{"compound": "trigonal Cu2P2Zr", "space_group": "#164", "system": "-0.8% isotropic strain within the (0001) plane", "method": "DFT-LDA", "electronic DOS in a window of about ±0.2 eV centered on the Fermi energy [states/eV per atom]": 0.145, "total energy per atom referenced to zero strain [meV atom⁻¹]": 1.670, "average in-plane normal stress (+ tensile, − compressive) [GPa]": -2.287}
{"compound": "tetragonal HfO6Sr2Zr", "space_group": "#87", "system": "-1% isotropic strain within the (110) plane", "method": "HSE", "calculated smallest valence-to-conduction band gap at the same k-point [eV]": 5.447}
{"compound": "tetragonal Ca2OS", "space_group": "#123", "method": "GGA-PBEsol", "remark": "without LO-TO splitting", "top zone-centre optical mode [1/cm]": 366}
{"compound": "orthorhombic AuPdSn8", "space_group": "#21", "system": "-2.25% isotropic strain within the (001) plane", "method": "PET-MAD-S 1.6 (machine-learned potential)", "atomic volume [Å³/atom]": 24.3}
{"compound": "cubic BiK2O6Ta", "space_group": "#225", "method": "r²SCAN", "VRH shear modulus G [GPa]": 108.5, "Hill-averaged Young's modulus [GPa]": 265.7, "stiffness matrix element C11 [GPa]": 363.1, "stiffness matrix element C12 [GPa]": 59.54, "stiffness matrix element C44 [GPa]": 86.45}
{"compound": "orthorhombic CaSiSr", "space_group": "#62", "method": "GGA-PBE", "conduction-band effective mass [mₑ]": 0.21}
{"compound": "Ge2HfTiO6", "space_group": "Fm-3m", "method": "GGA-PBE", "calculated smallest valence-to-conduction band gap at the same k-point [eV]": 1.762}
{"compound": "monoclinic NbO10TaV2", "space_group": "#6", "method": "GGA-PBE", "atomic volume [Å³/atom]": 13.4}
{"compound": "alpha-FeHO2", "system": "-0.75% isotropic strain within the (001) plane", "method": "GGA-PBE", "remark": "not the ground state; doubtful", "electronic DOS in a window of about ±0.4 eV centered on the Fermi energy [states/eV per atom]": 0.768, "spin polarization ratio near the Fermi energy [%]": -26.83, "total energy per atom referenced to zero strain [meV atom⁻¹]": 0.958}
{"compound": "B1 strontium selenide", "experiment": "smallest direct gap = 4.47 eV (NaCl structure, 2 K, at X)", "method": "r²SCAN", "calculated smallest valence-to-conduction band gap at the same k-point [eV]": 3.237}
{"compound": "HfSnGe2O8", "space_group": "I-4m2", "method": "GGA-PBE", "conduction-band effective mass [mₑ]": 0.28}
{"compound": "CrRu3Si4", "space_group": "R3", "method": "GGA-PBE", "magnetic moment per atom [μ_B/atom]": 0.20}
{"compound": "orthorhombic PbTe2Zn", "space_group": "#31", "method": "rev-vdW-DF2", "atomic volume [Å³/atom]": 33.6}
{"compound": "cubic Cl6CsKSn", "space_group": "#216", "system": "-2.4% [001] uniaxial strain", "method": "MACE-MPA-0 (machine-learned potential)", "total energy per atom referenced to zero strain [meV atom⁻¹]": 0.584, "uniaxial normal stress (compression negative) [GPa]": -0.234}
{"compound": "tetragonal HCl (hydrogen chloride)", "space_group": "#107", "system": "at p = 3 GPa", "method": "HSE06@PBE", "calculated electronic band gap [eV]": 6.03}
{"compound": "SnPbGe2", "space_group": "Pmn21", "system": "-3% biaxial strain in the (001) plane, other dimensions held", "method": "r²SCAN", "electronic DOS in a window of about ±0.2 eV centered on the Fermi energy [states/eV per atom]": 0.057, "average in-plane normal stress (+ tensile, − compressive) [GPa]": -3.819}